{"compound": "an extra Y atom in hydrogenated amorphous silicon nitride (SiN:H) with 20% H", "system": "charge +2, mean over cells' lowest sites", "method": "DFT-r2SCAN", "remark": "this method missed its lab check; the glass is a bond-switching model; charge or spin leaves the guest in some cells", "nearest-neighbor distance of Y [Å]": 2.30}
{"compound": "Y atom inserted into amorphous Al2O3", "system": "charge state +3, averaged over the lowest-energy site in each cell", "method": "DFT-r2SCAN", "remark": "this method missed its lab check; a learned potential made the glass", "nearest-neighbor distance of Y [Å]": 2.17}
{"compound": "W", "space_group": "Im-3m", "system": "yttrium replacing tungsten at the pure screw (1/2)⟨111⟩ dislocation, 1/2⟨111⟩ dislocation, line along ⟨111⟩, one defect every 8.2 Å along the dislocation", "method": "DFT-PBEsol", "dNN(Y) in the bulk [Å]": 2.79, "Löwdin atomic charge on Y (bulk) [e]": -0.44}
{"compound": "Mo", "space_group": "Im-3m", "system": "Y substituting for Mo at a ⟨100⟩ edge dislocation, dislocation with b = ⟨100⟩ lying along ⟨011⟩ in the (011) slip plane, defect–image distance 8.9 Å along the line", "method": "DFT-PBEsol", "nearest-neighbor distance of Y at the dislocation core [Å]": 2.62, "q_Löwdin(Y) at the dislocation core [e]": -0.16, "distance from the dislocation core center to the most stable site [Å]": 1.3, "excess Voronoi volume of the lowest-energy site, evaluated in the undecorated dislocation core [%]": 23.7}